Q: What does rev-vdW-DF2 give for SiBrCl$_{2}$ (P2$_{1}$/c)?
A: The heat of formation is -1.07 eV atom⁻¹.

Q: What does a fit to the RPA's screening (on r2SCAN's bands) give for ZrMoO$_{5}$ (C2/c)?
A: The inverse screening length μ is 1.26 Å⁻¹.

Task: estimate the r²SCAN result for TiOF2 (P4/mmm).
Answer: theoretical direct gap E$_{g}$^dir 2.58 eV

Task: estimate the the RPA on the volume (on r2SCAN's orbitals) result for Ti$_{2}$Mn$_{4}$Al$_{3}$ (P$\bar{3}$m1).
Answer: V$_{0}$ (RPA) 13.98 Å³/atom

Q: What does derived from G0W0@HSE06 give for MgHgCd2S4 (I-42m)?
A: The one-shot GW bandgap correction ΔE$_{g}$ on top of HSE06 is 0.57 eV.

Q: What does r2SCAN+U give for MnSiF$_{6}$ (manganese fluorosilicate) (R$\bar{3}$)?
A: The bulk modulus is 27 GPa.

Q: What does HSE06 give for Y$_{3}$VO$_{6}$ (R$\bar{3}$)?
A: The theoretical direct gap E$_{g}$^dir is 3.11 eV, the mass density is 5.09 g/cm^3 and the energy relative to competing phases is 14 meV atom⁻¹.

Task: estimate the PBEsol+DMFT at 600 K with a fixed double counting result for FeCoB$_{2}$ (Pmc2$_{1}$).
Answer: minimum of the magnetic-ion character at the VBM and at the CBM (DMFT, 0 if gapless or if the gap is set by a wide band) 0.00 % and mean long-time local moment on iron in dynamical mean-field theory 0.74 μB